{"formula": "β-Si₃N₄(0001) with 6.0 OH/nm² and 6.0 NH/nm²", "case": "reaction N-H* + RuCp2 → N-Ru(C5H5)* + CpH (RuCp2 = bis(cyclopentadienyl)ruthenium), 1.50 nm² cell", "xc": "ωB97M-V//r2SCAN+rVV10", "remark": "r2SCAN+rVV10 missed its lab check on barriers; a higher saddle may lie on the way; a lower path may exist; a structure isn't fully relaxed; the slab has a lower form", "activation energy Ea referenced to the adsorbed state [eV]": 2.86, "TS energy relative to separated reactants [eV]": 2.10}
{"formula": "tetragonal (P42/nmc) HfO2 with uncompensated vacancies on 6.25% of the O sites", "case": "stress-free, Hf32O60 cell", "xc": "HSE06 on r2SCAN+rVV10 geometries", "remark": "the same calculation in r2SCAN+rVV10 missed its lab check; the tetragonal cell is distorted, and is tetragonal only on average", "energy relative to the polar o-phase (Pca2_1) [meV per formula unit]": 56.0}
{"formula": "substitutional Mo on the B site (Mo_B) in freestanding monolayer h-BN", "xc": "HSE06", "remark": "the electrons may not be bound; such values missed their lab check", "charge-state transition level (0/−1) referenced to the VBM [eV]": 5.17, "Fermi-level position of the 0/-1 charge-state transition, with the vacuum level as zero [eV]": -1.40}
{"formula": "single Mg atom on freestanding pristine graphene", "case": "where it lands, in a periodic sheet of 72 atoms", "xc": "r2SCAN+rVV10", "work function Φ from the vacuum level on the atom's side [eV]": 4.33}
{"formula": "P substituting for Co at the coincidence interface of B20 CoSi(001) with Ti-terminated TiN(111)", "case": "one solute atom per 1.15 nm², matched at 6:15 surface cells, rotated by 0°, TiN strained by 1.5% and -2.4%", "xc": "r2SCAN", "remark": "not checked against measurements; an idealized interface, with no sites tried inside the TiN; the host has moments that may be an artifact; the interface was relaxed in a higher electronic state; the solute relaxes over 1 Å off that site", "solute segregation energy to the energetically preferred site from a substitutional site in bulk CoSi (negative if bound) [eV]": -3.39}
{"formula": "strontium- and titanium-codoped wurtzite GaN, with 4.17% and 4.17% of cation sites occupied, respectively", "case": "stress-free, one quasi-random Ga44Sr2Ti2N48 cell, single domain", "xc": "HSE06", "remark": "not checked against measurements", "e33 [C/m²]": 0.81, "e31 [C/m²]": -0.37, "e15 [C/m²]": -0.29, "effective e31 of a clamped film [C/m²]": -0.61}
{"formula": "α-aluminum oxide", "case": "substitutional Be on the Al site, in its lowest form at each charge", "xc": "DD-r2SCAN", "remark": "not checked against measurements", "charge-state transition level (+1/0) referenced to the VBM [eV]": 1.87, "rate of change with pressure of ET − EV for the (+1/0) level [meV/GPa]": -8, "d(EC − ET)/dp, +1/0 level [meV/GPa]": 58}
{"formula": "hexagonal indium nitride", "sg": "P6₃mc", "case": "glide on (0001) with slip vector 1/3[1-100], in the glide set, under 2% tensile biaxial strain in the plane", "xc": "r2SCAN", "Burgers vector magnitude of the slip [Å]": 2.089}
{"formula": "bare amorphous InGaZnO4", "case": "reaction SiH2Cl2 → SiH2Cl* + Cl* (dissociative adsorption), 1.16 nm² cell", "xc": "RPBE//r2SCAN+rVV10", "remark": "not checked against measurements; one patch of a glass that a learned potential made", "energy of reaction from isolated reactants to product [eV]": -1.27, "reaction energy (from the separated reactants to the product, at the best site found) [eV]": -1.74}
{"formula": "the aqueous cleavage of the Si-H bond of Si(OSiH3)(SiH3)2-H (a cluster model of silicon's native oxide) by HF", "case": "3 further explicit waters, etchant at 1 mol/L, associative path", "xc": "PBE0-D3(BJ)/SMD//B3LYP-D4", "remark": "this method missed its lab check", "Gibbs free energy barrier at 25 °C (largest rise from the reactants or any preceding minimum) [kJ mol⁻¹]": 67.4, "log10 k (Eyring, per bond, k in s⁻¹, 25 °C, 1 M etchant)": 1.0}
{"formula": "Ga-Zn-O in the amorphous phase (Ga:Zn at. ratio 1:2)", "case": "O atom (bonded to 2 Ga and 1 Zn; 2.34 Å from the defect) at an O vacancy (charge +2; the missing O was bonded to 4 Zn; nearest metals Zn at 2.1 Å, Zn at 2.4 Å, Zn at 2.5 Å, Zn at 2.9 Å and Ga at 3.0 Å)", "xc": "HSE06 on r2SCAN geometries", "remark": "such values missed their lab check; a learned potential made the glass; includes a lasting rearrangement of the glass", "¹⁷O quadrupolar coupling constant C_Q [MHz]": 3.18}
{"formula": "gaseous HfH2F", "case": "name: fluorodihydridohafnium", "xc": "ωB97X-D3(BJ)", "remark": "a structure keeps a stray imaginary mode", "harmonic frequency 2 of 6 (lowest to highest) [cm^-1]": 385, "harmonic frequency 3 of 6 (lowest to highest) [cm^-1]": 580, "harmonic frequency 4 of 6 (lowest to highest) [cm^-1]": 694, "harmonic frequency 5 of 6 (lowest to highest) [cm^-1]": 1612, "harmonic frequency 6 of 6 (lowest to highest) [cm^-1]": 1645}
{"formula": "Ga₂O₃ in the amorphous phase", "case": "11 non-hydroxyl O atoms (those within 4 Å of the defect) at interstitial H (charge -1; as a hydroxyl; nearest metals Ga at 2.4 Å, Ga at 2.5 Å, Ga at 2.5 Å, Ga at 2.6 Å and Ga at 2.9 Å)", "xc": "r2SCAN", "remark": "not checked against measurements; a learned potential made the glass; metals trap two of the electrons, and in HSE06 such forms are almost never as stable as charge +1; without the cell's charged background, about 0.2 eV higher per unit of positive charge", "average initial-state O 1s core-level binding energy shift relative to the same atoms in the defect-free structure [eV]": -0.06}
{"formula": "free-standing brookite TiO₂(001) slab with 6 cation layers", "case": "indexed on a 9.2 × 5.4 × 5.1 Å cell, with 2 NH3 taken up on each face per 50 Å² cell", "xc": "one-shot HSE06 on r2SCAN+rVV10 orbitals and geometries", "remark": "not checked against measurements; sensitive to the arrangement of H; one-shot gaps come out too wide in this compound; the k-mesh can miss a band edge", "electron affinity E_vac − EC (avg. of both sides) [eV]": 2.58, "calculated VBM–CBM gap (counting any surface states) [eV]": 4.28}
{"formula": "NaCl-type Al₀.₇₅Sc₀.₂₅N with zinc substituting for 2.08% of the cations and oxygen for 2.08% of the anions", "case": "stress-free, one quasi-random Al35Sc12ZnN47O cell", "xc": "r2SCAN+rVV10", "remark": "this method missed its lab check", "energy difference from the wurtzite phase, E − E_wurtzite [meV per formula unit]": 165.7}
{"formula": "ZrO₂ (polar orthorhombic Pca2₁) doped with Ca on 9.38% of the cation sublattice and charge-balanced by vacancies on 4.69% of O sites", "case": "stress-free, one quasi-random Zr29Ca3O61 cell, single domain, axis 1 the long one and 3 along the polarization as counted from fluorite", "xc": "HSE06", "remark": "not checked against measurements; the polar phase is strongly distorted; uncertain, as one strain is very soft", "piezoelectric strain coefficient d31 [pm/V]": 21.8, "piezoelectric strain coefficient d32 [pm/V]": -9.6, "piezoelectric strain coefficient d15 [pm/V]": 7.8, "piezoelectric strain coefficient d24 [pm/V]": 28.2}